DFT results

Within PBEsol, monoclinic C5 Hf6 N1 (space group No. 12) is found to have a ΔHf of -1.2 eV per atom.
rhombohedral InAlO3 (indium aluminum oxide) (space group No. 155) was studied in r²SCAN, where its theoretical largest gap near EF equals 2.961 eV and its theoretical energy of the lowest unoccupied state relative to the highest occupied state equals 2.961 eV.
CsFe2SiAs (space group I4mm) was studied in MACE-MPA-0 (machine-learned potential), where its mean atomic volume equals 23 Å^3/atom.
RhPtO4 (space group Pmmm) was studied in MACE-MPA-0 (machine-learned potential), where its ΔHf equals -0.8 eV per atom.
Within r2SCAN+D3(BJ), a sheet of HfZr2Se6 (space group R-3) (2 layers) is found to have a cleaving energy of 0.4 J m-2.
A (100) film of TiNbO4 (about 10 Å thick ({110} on the underlying tetragonal axes), with S for the outermost O) was studied in RPBE, where its density of states N(E) averaged over approximately EF ± 0.2 eV equals 0.477 states/eV per atom, its near-EF spin polarization equals 23.64 % and its largest atomic spin magnetic moment equals 0.532 Bohr magnetons.
Within PBE, Ga substituting for Sn in SnSiC2 (space group I-42d) (1 in 8) is found to have a unit-cell parameter a of 4.722 Å, a c lattice constant of 9.295 Å and a relative variation of the volume per atom of -1.179 %.
Within PBE, a neutral Ni-on-Ge antisite defect in monoclinic ordered NiGe0.5Si0.5 (space group No. 11) (cell size N_atoms = 32) is found to have an average nearest-neighbor outward relaxation at the defect site of -0.004 Å and a maximum atomic displacement in the host lattice of 0.195 Å.
Within r²SCAN, a neutral Sc-on-Al antisite defect (site 4 of 7) in monoclinic ordered Sc0.125Al0.875N (space group No. 6) (32 atoms per supercell, pure elements as reference) (remark: doubtful: it includes the strain energy of another functional's geometry) is found to have a defect formation energy of -0.1 eV.
A 2D sheet of As1 Ge1 Se1 was studied in r²SCAN, where its ionization potential (IP) equals 5.9 eV.
Within PET-OMAD-S (machine-learned potential), the neutral Li interstitial in rocksalt yttrium monoantimonide (supercell of 32 atoms, under yttrium-rich conditions) is found to have a defect formation energy of 0.0 eV.
Within vdW-DF-cx, Laves phase KBi2 (remark: doubtful: the k-mesh, or the interpolation on it, may be too coarse) is found to have a mean atomic volume of 35 Å^3/atom.
The (11-20) face of hexagonal ZrTi2 intermetallic (space group No. 187) (11.7 Å thick) was studied in r2SCAN+rVV10, where its density of states N(E) averaged over approximately EF ± 0.2 eV equals 1.404 states/eV per atom.
L12 trinickel aluminide was studied in MEAM (force field), where its mean atomic volume equals 11 Å^3/atom.
orthorhombic Pb4 S2 Se1 Te1 (space group No. 42) was studied in PBEsol, where its ΔHf equals -0.5 eV per atom.
Within PBE+D3(BJ), Sb substituting for Se in tetragonal bismuth oxyselenide (Bi2O2Se) (space group No. 139) (sublattice concentration 1/5) (remark: doubtful) is found to have a net magnetic moment of the simulation cell (spin only) of 0.962 Bohr magnetons and a largest atomic spin magnetic moment of 0.171 Bohr magnetons.
The (110) surface of L10 CoPt (space group P4/mmm) (5.6 Å film) was studied in PBEsol, where its electron work function equals 5.3 eV.
triclinic Cd6 S6 Se1 Te3 Zn4 (space group No. 1) was studied in Stillinger-Weber (force field), where its mean atomic volume equals 25 Å^3/atom.
P substituting for Se (site 4 of 5) in triclinic S3 Se5 Sn2 Zr2 (space group No. 1) (sublattice concentration 1/10) was studied in PET-MAD-S 1.6+D3(BJ) (machine-learned potential), where its ΔE_sub equals 2.0 eV.
Within PBEsol, monoclinic As1 O1 Ta1(0 1 0) (space group No. 14) (11.3 Å thick) is found to have a γ_surf of 1.0 J m-2.
Within PBEsol, monoclinic barium selenite (BaSeO3) (space group No. 11) is found to have a mean atomic volume of 17 Å^3/atom.
Within r²SCAN, As substituting for Se (4-fold site) in monoclinic zirconium(IV) selenide (ZrSe2) (space group No. 14) (sublattice concentration 1/16) is found to have a unit-cell parameter a of 6.434 Å, a cell parameter along the b axis of 6.677 Å, a c lattice constant of 6.758 Å, a mean dopant–neighbour distance over the 4 closest atoms of 2.779 Å and a relative variation of the volume per atom of 0.048 %.
Within LDA, monoclinic Co1 Ge1 Ni1 Si1(1 0 0) (space group No. 4) (13.5 Å thick) (remark: doubtful: it includes the strain energy of another functional's geometry) is found to have a γ_surf of 1.6 J m-2.
Within r²SCAN, a 2D sheet of rhombohedral indium(II) selenide (InSe) (space group No. 160) (2 layers thick) is found to have an ionization potential (IP) of 5.9 eV.
A neutral Ge self-interstitial in cubic trigermanium tetranitride (Ge3N4) (space group No. 220) (supercell of 28 atoms, under nitrogen-rich conditions) was studied in PBEsol, where its defect formation energy equals 7.4 eV.
The (100) surface of Ga3As2Sb (space group Imm2) (6.2 Å film) was studied in PBE0@PBE, where its theoretical band-gap energy equals 1.4 eV.
Within PBE, the (1 0 0) face of monoclinic molybdenum diarsenide (MoAs2) (space group No. 12) (7.9 Å thick) is found to have a density of states N(E) averaged over approximately EF ± 0.2 eV of 0.642 states/eV per atom.
Within LDA, the (11-20) surface of α-NaFeO2-type SrHfN2 (space group R-3m) (9.9 Å film) is found to have an electron affinity of 2.2 eV.
A 2D sheet of monoclinic Ga6 Se5 Te1 (space group No. 8) (2 layers thick) was studied in LDA (remark: doubtful), where its ionization potential (IP) equals 5.2 eV.
rhombohedral ordered Ga0.5Al0.5N(11-20) (space group No. 160) (6.3 Å thick) was studied in WC (remark: doubtful: it includes the strain energy of another functional's geometry), where its γ_surf equals 2.2 J m-2.
Within PBE0@PBE, the (11-20) surface of CaCN2 (space group R-3m) (3.7 Å film) is found to have an electron affinity of 1.2 eV.
A neutral vacant Ba site in rhombohedral barium metatitanate (35 atoms per supercell, pure elements as reference) was studied in PBEsol, where its defect formation energy equals 9.0 eV.